Relaxed structures from a DFT study of interstitial H in amorphous In-Sn-Zn oxide (In:Sn:Zn = 4:1:1)

They can include metastable forms and reference structures, such as a clean host or a free molecule. Learned potentials proposed many of the starting structures, and made any amorphous part.

A periodic cell (HIn40O90Sn10Zn10, charge +1), relaxed in r2SCAN:
151
Lattice="12.4676 0 0 0 12.4676 0 0 0 12.4676" pbc="T T T"
In 6.619 0.088 0.256
O 4.472 0.077 0.755
Sn 4.118 2.123 0.777
O 1.147 7.337 0.818
O 2.015 1.873 0.92
In 10.532 3.518 1.005
O 0.055 12.048 1.011
O 3.689 4.18 1.114
O 9.657 9.214 1.147
O 2.79 10.514 1.136
O 6.777 10.629 1.08
Sn 10.808 10.85 1.175
O 6.789 4.468 1.344
In 1.056 9.492 1.502
O 12.176 4.849 1.577
O 8.971 6.718 1.551
In 6.228 8.571 1.6
In 1.641 3.919 1.816
O 7.638 0.713 1.981
O 11.162 1.85 2.032
In 4.915 5.258 2.41
O 3.853 7.018 2.442
In 0.672 0.909 2.469
Zn 9.495 1.106 2.489
Zn 1.972 6.805 2.456
O 4.709 2.188 2.666
Sn 8.021 5.364 2.708
In 3.997 11.402 2.657
O 11.966 10.145 2.776
O 9.734 11.613 2.836
O 9.713 4.277 2.871
O 6.437 6.648 2.95
O 11.468 7.359 2.9
Sn 9.623 8.175 2.893
O 5.025 9.55 2.943
In 7.554 11.136 2.984
O 7.743 9.003 3.219
O 1.382 2.658 3.417
O 1.688 8.563 3.351
In 6.555 1.79 3.48
O 2.594 0.26 3.557
O 1.404 5.377 3.643
In 11.633 5.399 3.597
O 5.747 12.123 3.776
O 7.273 3.936 4.142
In 3.688 8.42 4.115
O 4.135 4.381 4.194
O 8.916 6.672 4.203
O 8.562 1.571 4.278
In 3.353 2.157 4.295
In 12.419 8.445 4.485
In 11.164 11.263 4.473
O 0.064 0.432 4.57
O 10.224 9.189 4.673
In 7.022 7.648 4.82
O 3.396 10.487 4.809
O 11.456 3.765 4.911
In 9.296 3.49 5.038
Zn 0.367 2.376 5.253
O 7.559 11.035 5.298
O 5.343 2.027 5.39
Sn 2.562 5.137 5.359
In 5.402 10.687 5.441
In 1.837 11.744 5.424
O 11.843 6.64 5.535
O 3.129 7.019 5.543
O 0.303 10.196 5.628
In 5.779 4.11 5.737
O 5.344 8.595 5.667
O 2.213 3.117 5.837
In 8.167 0.462 6
O 6.435 6.052 6.047
In 9.945 7.171 6.181
O 10.038 11.882 6.216
O 9.571 5.064 6.483
In 8.971 10.015 6.501
O 8.123 8.093 6.609
O 2.871 0.621 6.735
O 9.273 2.119 6.805
In 11.68 4.71 6.873
O 4.095 4.817 6.88
O 1.299 5.219 7.039
In 4.718 6.934 7.069
In 4.929 0.98 7.206
O 12.027 2.614 7.29
O 5.149 11.355 7.388
O 10.518 8.96 7.478
O 0.149 12.204 7.543
In 10.915 0.874 7.577
O 7.049 3.85 7.612
Zn 7.722 5.785 7.623
O 7.034 0.815 7.75
In 12.391 10.079 7.771
In 2.715 3.544 7.971
O 2.178 10.657 8.133
O 3.186 7.604 8.357
Sn 8.171 2.379 8.525
O 8.195 10.372 8.526
In 1.875 0.259 8.591
O 4.55 2.532 8.554
O 5.989 6.329 8.725
In 1.383 6.452 8.799
O 9.17 6.497 8.776
O 0.41 8.35 8.779
Zn 9.048 8.423 8.828
Zn 5.652 4.287 9.012
O 11.837 5.058 9.01
Sn 3.334 9.403 9.066
In 6.261 11.04 9.145
O 1.543 2.285 9.169
O 9.546 0.713 9.276
Zn 12.091 3.049 9.264
O 9.719 3.352 9.454
O 2.751 4.964 9.492
O 5.268 9.204 9.552
O 11.561 10.757 9.726
O 7.016 2.552 10.144
Sn 10.055 5.257 10.134
In 9.454 11.143 10.131
Zn 5.138 1.712 10.306
O 4.818 12.207 10.292
In 5.705 7.141 10.603
In 11.801 8.655 10.566
O 9.539 9.013 10.623
O 1.816 0.028 10.788
O 11.945 1.661 10.827
O 0.96 6.946 10.813
O 2.692 9.589 10.932
Zn 9.98 1.849 10.952
O 5.648 4.754 10.971
O 7.43 11.401 11.047
In 1.512 2.229 11.317
O 3.626 2.561 11.314
O 8.409 5.415 11.338
In 12.295 11.98 11.336
In 3.522 4.824 11.413
O 10.855 6.879 11.418
O 11.208 4.338 11.619
H 7.359 10.597 11.61
O 4.003 6.845 11.72
Zn 2.427 7.857 11.801
In 3.366 11.413 11.763
Sn 7.231 3.771 11.89
O 10.186 11.925 12.005
O 1.482 4.352 12.108
In 8.931 7.612 12.141
Sn 0.041 5.837 12.217
O 6.838 7.951 12.168
O 12.209 9.807 12.303
O 6.016 2.102 12.434
O 8.926 2.673 12.377

A periodic cell (HIn40O90Sn10Zn10, charge +1), relaxed in HSE06:
151
Lattice="12.4676 0 0 0 12.4676 0 0 0 12.4676" pbc="T T T"
In 6.628 0.091 0.283
O 4.484 0.071 0.744
Sn 4.13 2.116 0.772
O 1.135 7.331 0.821
O 2.032 1.863 0.908
In 10.528 3.527 1.012
O 0.014 12.08 1.008
O 3.689 4.162 1.115
O 2.742 10.572 1.144
O 6.83 10.64 1.09
O 9.675 9.213 1.167
Sn 10.815 10.846 1.183
O 6.792 4.472 1.342
In 1.059 9.484 1.513
O 12.191 4.849 1.574
O 8.938 6.744 1.557
In 6.28 8.595 1.591
In 1.642 3.9 1.796
O 7.636 0.719 2.002
O 11.159 1.875 2.044
In 4.907 5.255 2.407
In 0.671 0.907 2.462
Zn 9.502 1.11 2.515
Zn 1.94 6.796 2.475
O 3.819 6.976 2.463
O 4.722 2.172 2.656
Sn 8.011 5.371 2.703
In 3.998 11.395 2.653
O 11.98 10.161 2.778
O 9.748 11.616 2.844
O 9.709 4.306 2.861
O 6.429 6.644 2.946
O 11.453 7.352 2.92
Sn 9.619 8.175 2.898
O 4.983 9.522 2.859
In 7.578 11.142 2.996
O 7.742 9.01 3.226
O 1.392 2.648 3.395
O 1.68 8.56 3.36
In 6.549 1.776 3.494
O 2.612 0.265 3.558
In 11.645 5.397 3.597
O 1.399 5.354 3.656
O 5.755 12.089 3.771
In 3.697 8.409 4.092
O 7.285 3.953 4.15
O 4.138 4.373 4.189
O 8.9 6.683 4.194
O 8.546 1.591 4.294
In 3.356 2.171 4.273
In 12.413 8.456 4.487
In 11.175 11.26 4.482
O 0.082 0.417 4.558
O 10.233 9.192 4.662
In 7.017 7.639 4.816
O 3.418 10.48 4.785
O 11.448 3.773 4.909
In 9.291 3.51 5.043
Zn 0.37 2.382 5.239
O 7.574 11.05 5.307
O 5.33 2.037 5.378
Sn 2.567 5.13 5.356
In 5.412 10.684 5.443
In 1.86 11.734 5.393
O 11.842 6.66 5.534
O 3.155 7.002 5.523
O 5.347 8.6 5.635
O 0.314 10.201 5.641
In 5.78 4.12 5.73
O 2.221 3.114 5.827
In 8.188 0.471 6.005
O 6.414 6.066 6.055
In 9.946 7.183 6.147
O 10.043 11.885 6.215
O 9.593 5.086 6.468
In 8.963 10.025 6.519
O 8.138 8.099 6.585
O 2.87 0.578 6.741
O 9.287 2.132 6.806
In 11.678 4.709 6.87
O 4.089 4.811 6.867
O 1.294 5.22 7.031
In 4.7 6.928 7.068
In 4.931 0.987 7.188
O 12.022 2.614 7.291
O 5.205 11.385 7.369
O 10.515 8.973 7.468
In 10.908 0.879 7.587
O 7.057 3.869 7.599
Zn 7.708 5.811 7.631
O 0.12 12.193 7.597
O 7.041 0.871 7.708
In 12.389 10.076 7.79
In 2.725 3.542 7.966
O 2.179 10.644 8.178
O 3.155 7.603 8.334
Sn 8.168 2.398 8.508
O 4.55 2.523 8.54
O 8.184 10.38 8.542
In 1.867 0.244 8.585
O 5.963 6.334 8.733
In 1.369 6.443 8.801
O 9.158 6.49 8.799
O 0.397 8.354 8.812
Zn 9.091 8.418 8.833
Zn 5.676 4.273 9.021
O 11.825 5.053 9.006
Sn 3.301 9.369 9.1
O 1.568 2.27 9.162
In 6.236 11.009 9.158
O 9.545 0.718 9.273
Zn 12.129 3.055 9.252
O 9.697 3.368 9.45
O 2.73 4.949 9.488
O 5.237 9.19 9.531
O 11.545 10.749 9.752
O 7.012 2.584 10.124
Sn 10.053 5.255 10.139
In 9.442 11.145 10.141
Zn 5.142 1.697 10.298
O 4.801 12.191 10.283
In 5.705 7.121 10.615
In 11.797 8.664 10.597
O 9.539 9.008 10.634
O 1.796 0.016 10.788
O 11.958 1.672 10.824
O 0.961 6.921 10.816
Zn 9.985 1.891 10.925
O 5.652 4.75 10.981
O 2.72 9.571 10.969
O 7.413 11.413 11.054
In 1.527 2.208 11.311
O 3.634 2.553 11.318
O 8.416 5.41 11.345
In 12.271 11.991 11.341
In 3.518 4.803 11.398
O 10.862 6.878 11.423
O 11.198 4.351 11.631
H 7.36 10.621 11.628
O 3.996 6.814 11.694
Zn 2.425 7.828 11.816
In 3.348 11.421 11.766
Sn 7.234 3.773 11.891
O 10.18 11.893 12.014
O 1.481 4.338 12.105
In 8.937 7.606 12.141
Sn 0.044 5.827 12.214
O 6.843 7.949 12.16
O 12.218 9.81 12.324
O 6.025 2.093 12.424
O 8.931 2.695 12.371

A periodic cell (HIn40O90Sn10Zn10, charge -1), relaxed in r2SCAN:
151
Lattice="12.4676 0 0 0 12.4676 0 0 0 12.4676" pbc="T T T"
In 6.73 12.462 0.175
O 4.503 0.004 0.598
Sn 4.184 2.06 0.712
O 2.077 1.829 0.909
O 1.128 7.284 0.857
In 10.551 3.508 1.02
O 0.003 12.082 1.011
O 3.729 4.133 1.09
O 6.799 10.617 1.149
O 9.646 9.214 1.199
O 2.712 10.535 1.248
Sn 10.8 10.845 1.212
O 6.815 4.454 1.355
In 1.018 9.417 1.519
O 12.205 4.818 1.589
O 9.002 6.703 1.567
In 6.245 8.593 1.613
In 1.685 3.878 1.796
O 7.64 0.713 1.953
O 11.178 1.853 2.057
In 4.923 5.264 2.375
In 0.703 0.874 2.49
Zn 9.497 1.105 2.453
Zn 1.984 6.776 2.488
O 3.854 7.013 2.467
O 4.726 2.106 2.617
Sn 8.031 5.367 2.723
In 4.022 11.427 2.666
O 11.979 10.158 2.803
O 9.731 4.285 2.88
O 6.441 6.644 2.946
O 11.485 7.36 2.912
Sn 9.628 8.16 2.924
O 5 9.551 2.933
O 9.75 11.626 2.879
In 7.58 11.14 3.004
O 7.744 8.99 3.25
O 1.404 2.641 3.402
O 1.685 8.538 3.367
In 6.568 1.79 3.478
O 2.613 0.257 3.596
In 11.664 5.401 3.601
O 1.419 5.35 3.654
O 5.761 12.126 3.781
O 7.287 3.954 4.149
In 3.685 8.447 4.138
O 8.589 1.611 4.232
O 4.142 4.372 4.157
O 8.918 6.66 4.218
In 3.387 2.157 4.285
In 12.429 8.452 4.514
In 11.193 11.263 4.507
O 0.098 0.435 4.608
O 10.236 9.172 4.684
In 7.01 7.653 4.823
O 3.412 10.507 4.836
O 11.495 3.774 4.913
In 9.327 3.524 5.033
Zn 0.399 2.379 5.265
O 7.615 11.063 5.267
O 5.336 2.047 5.375
Sn 2.584 5.146 5.361
O 11.867 6.654 5.543
In 5.427 10.719 5.457
O 3.098 7.053 5.554
O 0.298 10.203 5.647
In 1.869 11.739 5.552
In 5.779 4.127 5.746
O 5.344 8.624 5.673
O 2.239 3.108 5.828
In 8.287 0.492 5.946
O 6.38 6.091 6.042
In 9.976 7.206 6.206
O 10.096 11.872 6.258
O 9.625 5.098 6.476
In 8.936 10.034 6.547
O 8.121 8.082 6.596
O 9.436 2.153 6.748
O 2.976 0.593 6.839
O 4.068 4.871 6.842
In 11.707 4.719 6.882
O 1.316 5.232 7.034
In 4.677 6.984 7.112
In 5.035 1.032 7.295
O 12.114 2.642 7.303
O 5.332 11.408 7.371
O 7.155 3.92 7.499
O 10.503 8.985 7.468
In 11.015 0.876 7.617
O 7.15 0.991 7.576
Zn 7.72 5.877 7.592
O 0.247 12.215 7.61
In 12.387 10.079 7.812
In 2.719 3.531 7.966
O 2.094 10.49 8.02
Sn 8.27 2.461 8.431
O 3.183 7.679 8.434
O 4.628 2.731 8.476
O 8.161 10.321 8.543
In 2.073 0.083 8.709
O 6 6.318 8.726
In 1.395 6.489 8.803
O 9.2 6.542 8.758
O 0.254 8.282 8.795
Zn 9.054 8.466 8.869
Zn 5.769 4.332 8.997
O 11.88 5.074 9.022
O 1.622 2.195 9.178
Sn 3.349 9.504 9.212
O 9.583 0.777 9.25
Zn 12.187 3.065 9.26
In 6.175 10.996 9.254
O 9.79 3.421 9.399
H 5.556 0.53 9.512
O 2.709 4.955 9.491
O 5.317 9.063 9.605
O 11.458 10.784 9.754
O 3.955 11.398 9.859
O 7.121 2.831 10.04
Sn 10.088 5.308 10.122
In 9.281 11.181 10.211
Zn 5.3 1.901 10.269
In 5.692 7.146 10.62
In 11.774 8.685 10.607
O 9.516 9.026 10.675
O 11.924 1.73 10.836
O 0.949 6.887 10.83
O 7.333 11.722 10.831
O 1.676 0.017 10.889
Zn 9.961 1.96 10.885
O 5.653 4.785 11.005
O 2.438 9.455 11.005
In 1.536 2.191 11.314
O 3.669 2.528 11.262
O 8.435 5.462 11.323
In 12.146 12.051 11.331
In 3.53 4.79 11.386
O 10.856 6.891 11.447
O 11.191 4.351 11.633
O 4.01 6.792 11.776
Zn 2.412 7.744 11.829
In 3.147 11.297 11.833
Sn 7.264 3.829 11.887
O 1.489 4.308 12.114
O 10.101 11.921 12.079
Sn 0.037 5.807 12.229
In 8.916 7.625 12.165
O 6.821 7.85 12.24
O 6.07 2.086 12.332
O 8.945 2.71 12.367
O 12.161 9.796 12.361

A periodic cell (HIn40O90Sn10Zn10, charge -1), relaxed in HSE06:
151
Lattice="12.4676 0 0 0 12.4676 0 0 0 12.4676" pbc="T T T"
In 6.729 12.455 0.187
O 4.508 0 0.597
Sn 4.194 2.053 0.711
O 2.088 1.819 0.896
O 1.118 7.279 0.857
In 10.55 3.52 1.027
O 12.437 12.111 1.006
O 3.729 4.116 1.095
O 9.666 9.212 1.215
O 6.845 10.624 1.161
Sn 10.809 10.842 1.217
O 2.659 10.595 1.255
O 6.819 4.461 1.353
In 1.021 9.409 1.527
O 12.222 4.818 1.586
O 8.972 6.725 1.574
In 6.292 8.613 1.6
In 1.687 3.857 1.775
O 7.632 0.712 1.967
O 11.171 1.875 2.064
In 4.919 5.255 2.379
In 0.702 0.873 2.481
Zn 9.497 1.107 2.471
Zn 1.951 6.767 2.503
O 3.82 6.962 2.491
O 4.734 2.096 2.613
Sn 8.023 5.374 2.722
In 4.018 11.413 2.664
O 4.946 9.516 2.835
O 11.994 10.174 2.801
O 9.729 4.311 2.873
O 6.434 6.638 2.944
O 11.471 7.353 2.929
Sn 9.625 8.161 2.927
O 9.763 11.628 2.883
In 7.601 11.144 3.014
O 7.742 8.995 3.256
O 1.416 2.631 3.38
O 1.677 8.535 3.374
In 6.556 1.766 3.49
O 2.632 0.263 3.599
In 11.675 5.4 3.602
O 1.414 5.33 3.671
O 5.762 12.087 3.779
In 3.696 8.43 4.11
O 8.567 1.625 4.244
O 7.3 3.973 4.161
O 4.147 4.363 4.161
O 8.906 6.672 4.211
In 3.391 2.17 4.273
In 12.423 8.462 4.514
In 11.202 11.26 4.512
O 0.113 0.422 4.59
O 10.248 9.177 4.669
In 7.009 7.643 4.819
O 3.431 10.495 4.81
O 11.488 3.783 4.91
In 9.323 3.542 5.036
Zn 0.4 2.387 5.252
O 7.624 11.075 5.278
O 5.327 2.05 5.373
Sn 2.589 5.143 5.359
O 11.866 6.674 5.542
O 3.122 7.04 5.537
In 5.432 10.715 5.466
In 1.89 11.733 5.499
O 5.349 8.629 5.634
In 5.784 4.132 5.746
O 0.312 10.211 5.655
O 2.243 3.11 5.822
In 8.294 0.501 5.949
O 6.364 6.103 6.051
In 9.976 7.217 6.177
O 10.093 11.881 6.246
O 9.647 5.117 6.462
O 8.136 8.092 6.574
In 8.932 10.045 6.561
O 9.43 2.167 6.747
O 2.967 0.546 6.837
O 4.067 4.87 6.832
In 11.71 4.722 6.88
O 1.316 5.24 7.032
In 4.661 6.981 7.108
In 5.028 1.028 7.299
O 12.099 2.641 7.301
O 5.36 11.417 7.367
O 7.146 1.03 7.545
O 7.158 3.938 7.503
O 10.505 8.995 7.451
In 10.994 0.885 7.622
Zn 7.705 5.899 7.607
O 0.199 12.206 7.655
In 12.387 10.076 7.832
In 2.728 3.545 7.965
O 2.075 10.49 8.089
Sn 8.263 2.473 8.424
O 3.168 7.704 8.414
O 4.623 2.73 8.462
O 8.167 10.323 8.556
In 2.031 0.084 8.691
O 5.973 6.325 8.733
In 1.397 6.499 8.806
O 9.188 6.537 8.781
O 0.237 8.286 8.831
Zn 9.09 8.466 8.87
Zn 5.774 4.332 8.999
O 11.868 5.07 9.017
O 9.572 0.789 9.245
O 1.638 2.199 9.172
Sn 3.349 9.504 9.243
Zn 12.209 3.072 9.251
In 6.166 10.984 9.265
O 9.77 3.436 9.396
H 5.537 0.526 9.466
O 2.711 4.958 9.486
O 5.315 9.051 9.593
O 11.44 10.777 9.783
O 3.981 11.373 9.893
O 7.128 2.831 10.039
Sn 10.09 5.307 10.126
In 9.268 11.176 10.229
Zn 5.313 1.9 10.264
In 5.686 7.151 10.622
In 11.76 8.694 10.634
O 9.516 9.015 10.688
O 11.937 1.734 10.831
O 0.96 6.859 10.832
O 7.32 11.719 10.838
O 1.667 0.006 10.875
Zn 9.967 1.991 10.868
O 5.66 4.77 11.009
O 2.481 9.437 11.041
In 1.551 2.173 11.306
O 3.676 2.521 11.269
O 8.448 5.453 11.334
In 12.132 12.062 11.332
In 3.535 4.771 11.377
O 10.867 6.885 11.449
O 11.189 4.36 11.642
O 4.013 6.764 11.757
Zn 2.415 7.717 11.839
In 3.136 11.303 11.838
Sn 7.268 3.826 11.89
O 1.494 4.293 12.108
O 10.101 11.896 12.084
Sn 0.045 5.796 12.223
In 8.921 7.608 12.163
O 6.83 7.856 12.227
O 6.075 2.078 12.333
O 8.952 2.731 12.367
O 12.17 9.795 12.379

A periodic cell (HIn40O90Sn10Zn10, charge +1), relaxed in r2SCAN:
151
Lattice="12.4676 0 0 0 12.4676 0 0 0 12.4676" pbc="T T T"
In 6.693 12.46 0.21
O 4.512 0.045 0.728
Sn 4.156 2.09 0.773
O 1.16 7.323 0.817
O 2.042 1.849 0.943
In 10.53 3.519 1.009
O 0.027 12.068 1.007
O 3.708 4.165 1.102
O 6.809 10.592 1.104
O 9.676 9.203 1.181
O 2.762 10.537 1.181
Sn 10.81 10.845 1.199
O 6.777 4.472 1.377
In 1.052 9.466 1.507
O 12.195 4.841 1.574
O 8.985 6.714 1.568
In 6.232 8.574 1.616
In 1.659 3.903 1.807
O 7.64 0.686 1.963
O 11.165 1.857 2.033
In 4.906 5.273 2.405
O 3.857 7.038 2.434
In 0.678 0.894 2.479
Zn 9.498 1.09 2.451
Zn 1.977 6.799 2.463
O 4.714 2.181 2.666
Sn 8.024 5.377 2.727
In 4.014 11.414 2.67
O 11.986 10.152 2.79
O 9.72 4.285 2.869
O 11.489 7.359 2.915
Sn 9.638 8.167 2.92
O 9.745 11.608 2.863
O 6.434 6.645 2.974
O 5.032 9.561 2.961
In 7.565 11.121 2.991
O 7.755 8.986 3.239
O 1.384 2.656 3.418
O 1.692 8.552 3.364
In 6.564 1.776 3.459
O 2.601 0.258 3.576
O 1.418 5.373 3.648
In 11.655 5.402 3.596
O 5.762 12.128 3.799
In 3.689 8.435 4.123
O 8.578 1.594 4.229
O 7.289 3.946 4.151
O 4.136 4.399 4.196
O 8.929 6.661 4.221
In 3.356 2.159 4.291
In 12.433 8.441 4.513
In 11.181 11.249 4.488
O 0.072 0.433 4.586
O 10.246 9.174 4.693
In 7.034 7.649 4.835
O 3.409 10.494 4.84
O 11.473 3.781 4.918
In 9.319 3.511 5.012
Zn 0.37 2.381 5.247
O 7.589 11.019 5.292
O 5.334 2.054 5.365
Sn 2.568 5.143 5.365
In 5.424 10.686 5.46
In 1.845 11.746 5.461
O 11.853 6.637 5.556
O 3.132 7.023 5.554
In 5.788 4.123 5.719
O 5.348 8.593 5.673
O 0.313 10.193 5.656
O 2.22 3.128 5.834
In 8.235 0.459 5.925
O 6.442 6.055 6.07
In 9.955 7.181 6.206
O 10.071 11.869 6.233
O 9.573 5.071 6.503
In 8.967 10.022 6.55
O 8.126 8.096 6.616
O 9.343 2.135 6.737
O 2.892 0.628 6.753
In 11.681 4.719 6.886
O 4.124 4.815 6.908
O 1.313 5.224 7.061
In 4.719 6.963 7.066
In 4.957 0.976 7.164
O 12.066 2.629 7.303
O 5.198 11.358 7.406
O 10.517 8.955 7.502
O 7.069 0.867 7.604
In 10.972 0.868 7.577
O 0.21 12.206 7.566
O 7.028 3.872 7.678
Zn 7.722 5.806 7.651
In 12.381 10.091 7.804
In 2.692 3.517 7.953
O 2.188 10.642 8.151
Sn 8.206 2.388 8.412
O 3.21 7.642 8.38
O 4.552 2.521 8.526
In 1.955 0.231 8.641
O 8.173 10.348 8.564
O 5.973 6.372 8.737
In 1.424 6.471 8.805
O 9.156 6.527 8.806
O 0.397 8.358 8.817
Zn 5.491 4.378 8.904
Zn 9.038 8.454 8.873
O 11.821 5.036 9.028
Sn 3.37 9.44 9.107
O 9.589 0.769 9.216
O 1.577 2.264 9.201
In 6.254 11.103 9.214
Zn 12.155 3.059 9.267
O 9.606 3.407 9.461
O 2.834 4.962 9.459
O 5.296 9.235 9.609
O 11.473 10.78 9.73
O 7.077 2.156 10.123
Sn 10.034 5.277 10.152
In 9.321 11.203 10.206
O 4.538 12.168 10.151
Zn 4.973 1.645 10.251
H 7.329 1.222 10.41
In 5.706 7.227 10.591
In 11.758 8.683 10.576
O 9.507 9.043 10.672
O 1.74 0.012 10.829
O 11.923 1.692 10.818
O 0.987 6.902 10.811
O 7.394 12.059 10.753
Zn 9.973 1.927 10.893
O 5.678 4.575 10.884
O 2.709 9.55 10.973
O 3.6 2.527 11.328
In 12.215 11.992 11.329
In 1.487 2.196 11.358
In 3.548 4.775 11.398
O 8.393 5.401 11.372
O 10.855 6.887 11.424
O 11.188 4.341 11.625
O 4.037 6.784 11.708
Zn 2.452 7.802 11.801
In 3.296 11.408 11.8
Sn 7.216 3.772 11.957
O 1.485 4.326 12.097
O 10.139 11.919 12.056
Sn 0.045 5.824 12.21
In 8.923 7.641 12.174
O 6.823 7.872 12.217
O 12.204 9.809 12.314
O 6.038 2.088 12.428
O 8.915 2.678 12.362

A periodic cell (HIn40O90Sn10Zn10, charge +1), relaxed in HSE06:
151
Lattice="12.4676 0 0 0 12.4676 0 0 0 12.4676" pbc="T T T"
In 6.702 12.462 0.218
O 4.523 0.041 0.719
Sn 4.172 2.083 0.77
O 1.149 7.321 0.813
O 2.057 1.841 0.931
In 10.531 3.531 1.018
O 12.46 12.1 1.003
O 3.711 4.15 1.103
O 6.854 10.61 1.118
O 9.696 9.203 1.195
O 2.716 10.592 1.185
Sn 10.818 10.844 1.204
O 6.778 4.491 1.386
In 1.055 9.46 1.514
O 12.216 4.843 1.57
O 8.946 6.747 1.579
In 6.291 8.602 1.604
In 1.664 3.883 1.785
O 7.638 0.687 1.978
O 11.161 1.883 2.046
In 4.899 5.272 2.407
In 0.68 0.894 2.47
Zn 9.501 1.095 2.472
Zn 1.935 6.791 2.48
O 3.814 6.989 2.458
O 4.721 2.169 2.661
Sn 8.016 5.392 2.734
In 4.017 11.403 2.661
O 11.999 10.167 2.787
O 9.718 4.318 2.861
O 11.475 7.351 2.934
Sn 9.636 8.173 2.923
O 4.986 9.527 2.872
O 9.76 11.613 2.868
O 6.425 6.649 2.977
In 7.588 11.131 3.001
O 7.756 8.998 3.248
O 1.394 2.648 3.397
O 1.681 8.551 3.372
In 6.55 1.75 3.468
O 2.621 0.262 3.573
In 11.665 5.399 3.596
O 1.409 5.353 3.668
O 5.766 12.093 3.796
In 3.696 8.42 4.096
O 8.555 1.613 4.241
O 7.304 3.972 4.168
O 4.139 4.393 4.195
O 8.916 6.679 4.216
In 3.355 2.172 4.272
In 12.426 8.45 4.514
In 11.194 11.248 4.492
O 0.091 0.419 4.57
O 10.258 9.18 4.68
In 7.032 7.644 4.834
O 3.433 10.483 4.812
O 11.463 3.789 4.919
In 9.312 3.53 5.02
Zn 0.371 2.386 5.233
O 7.598 11.031 5.302
O 5.321 2.063 5.353
Sn 2.573 5.14 5.364
In 1.868 11.732 5.417
O 3.153 7.011 5.538
In 5.432 10.682 5.467
O 11.852 6.654 5.559
O 5.351 8.597 5.644
In 5.787 4.133 5.713
O 0.325 10.198 5.665
O 2.225 3.131 5.827
In 8.248 0.468 5.925
O 6.43 6.066 6.081
In 9.956 7.193 6.175
O 10.072 11.877 6.223
O 9.591 5.093 6.491
O 8.142 8.107 6.594
In 8.963 10.034 6.563
O 2.881 0.586 6.748
O 9.339 2.151 6.742
In 11.679 4.719 6.887
O 4.12 4.815 6.894
In 4.949 0.979 7.142
O 1.311 5.227 7.063
In 4.707 6.962 7.061
O 12.054 2.626 7.301
O 5.232 11.381 7.395
O 10.519 8.965 7.489
O 7.064 0.905 7.561
In 10.953 0.875 7.584
O 0.166 12.195 7.618
O 7.025 3.881 7.68
Zn 7.713 5.816 7.661
In 12.379 10.086 7.822
In 2.704 3.521 7.947
O 2.182 10.638 8.192
Sn 8.19 2.39 8.409
O 3.191 7.654 8.358
O 4.543 2.508 8.505
In 1.926 0.227 8.624
O 8.172 10.348 8.574
O 5.946 6.387 8.75
In 1.43 6.47 8.807
O 9.137 6.519 8.837
Zn 5.502 4.381 8.912
O 0.392 8.366 8.858
Zn 9.07 8.45 8.871
O 11.797 5.02 9.025
Sn 3.34 9.424 9.134
O 9.579 0.775 9.213
O 1.598 2.259 9.192
In 6.242 11.089 9.223
Zn 12.184 3.059 9.258
O 9.557 3.421 9.472
O 2.844 4.953 9.453
O 5.271 9.234 9.587
O 11.459 10.772 9.757
O 7.064 2.115 10.107
Zn 4.97 1.632 10.232
Sn 10.028 5.271 10.161
In 9.314 11.194 10.219
O 4.544 12.149 10.167
H 7.319 1.191 10.388
In 5.697 7.265 10.586
In 11.748 8.697 10.605
O 9.511 9.028 10.68
O 1.727 0.004 10.821
O 11.934 1.702 10.815
O 1.013 6.86 10.811
O 7.386 12.025 10.764
Zn 9.974 1.957 10.875
O 5.692 4.534 10.89
O 2.745 9.533 11.007
In 1.505 2.178 11.35
O 3.613 2.514 11.332
In 12.199 12.005 11.331
In 3.56 4.755 11.388
O 8.408 5.402 11.399
O 10.874 6.885 11.427
O 11.182 4.351 11.638
O 4.05 6.757 11.686
Zn 2.461 7.772 11.815
In 3.283 11.418 11.802
Sn 7.221 3.779 11.982
O 1.492 4.308 12.089
O 10.138 11.895 12.06
Sn 0.056 5.81 12.202
In 8.931 7.626 12.171
O 6.834 7.894 12.198
O 12.213 9.815 12.331
O 8.919 2.702 12.365
O 6.058 2.091 12.452
